DFT results

According to r2SCAN+U+rVV10, tetragonal Cs2AgCuBr4Cl2 (space group #139) has an interband ε_2 at 3 eV of 0.50 and an interband ε_2 at 5 eV of 0.67.
At the r2SCAN level, MgHf2Rh4Sn (space group R-3m) shows an interband ε_2 at 3 eV of 12 and an interband ε_2 at 5 eV of 15.
According to r2SCAN, Sr7Ge3N2 (space group Cmmm) has an interband ε_2 at 0.5 eV of 7.8, an interband ε_2 at 0.75 eV of 4.9, an interband ε_2 at 1 eV of 5.4, an interband ε_2 at 1.25 eV of 5.6, an interband ε_2 at 1.5 eV of 7.8 and an interband ε_2 at 2 eV of 10.
At the r2SCAN level, hexagonal ScMgZn4 (space group #191) shows an interband ε_2 at 0.5 eV of 49, an interband ε_2 at 0.75 eV of 23, an interband ε_2 at 1 eV of 16, an interband ε_2 at 1.25 eV of 17, an interband ε_2 at 1.5 eV of 16 and an interband ε_2 at 2 eV of 17.
At the r2SCAN level, orthorhombic Ca2RhO3 (space group #71) shows an interband ε_2 at 0.5 eV of 1.6, an interband ε_2 at 0.75 eV of 6.5, an interband ε_2 at 1 eV of 4.5, an interband ε_2 at 1.25 eV of 1.7, an interband ε_2 at 1.5 eV of 0.87 and an interband ε_2 at 2 eV of 0.41.
At the r2SCAN level, tetragonal MgAu2Sb (space group #123) shows an interband ε_2 at 3 eV of 20 and an interband ε_2 at 5 eV of 5.2.
According to r2SCAN, hexagonal Mg6ZnIn2 (space group #189) has an interband ε_2 at 0.5 eV of 53, an interband ε_2 at 0.75 eV of 48, an interband ε_2 at 1 eV of 49, an interband ε_2 at 1.25 eV of 46, an interband ε_2 at 1.5 eV of 68 and an interband ε_2 at 2 eV of 28.
At the r2SCAN+U level, rhombohedral K2Cu2IrO6 (space group #166) shows an interband ε_2 at 0.5 eV of 30, an interband ε_2 at 0.75 eV of 45, an interband ε_2 at 1 eV of 14, an interband ε_2 at 1.25 eV of 5.7, an interband ε_2 at 1.5 eV of 3.8 and an interband ε_2 at 2 eV of 3.8.
According to r2SCAN, orthorhombic Zn3In2Ga4 (space group #69) has an interband ε_2 at 0.5 eV of 197, an interband ε_2 at 0.75 eV of 149, an interband ε_2 at 1 eV of 97, an interband ε_2 at 1.25 eV of 66, an interband ε_2 at 1.5 eV of 41 and an interband ε_2 at 2 eV of 22.
At the r2SCAN level, orthorhombic La3Pt2Ga3 (space group #63) shows an interband ε_2 at 0.5 eV of 71, an interband ε_2 at 0.75 eV of 50, an interband ε_2 at 1 eV of 38, an interband ε_2 at 1.25 eV of 27, an interband ε_2 at 1.5 eV of 21 and an interband ε_2 at 2 eV of 12.
According to r2SCAN, tetragonal Ti5Ru4Cu (space group #123) has an interband ε_2 at 3 eV of 26 and an interband ε_2 at 5 eV of 13.
According to r2SCAN, tetragonal Cu6TiVSe8 (space group #115) has an interband ε_2 at 0.5 eV of 2.0, an interband ε_2 at 0.75 eV of 0.43, an interband ε_2 at 1 eV of 0.72, an interband ε_2 at 1.25 eV of 1.7, an interband ε_2 at 1.5 eV of 1.9 and an interband ε_2 at 2 eV of 5.5.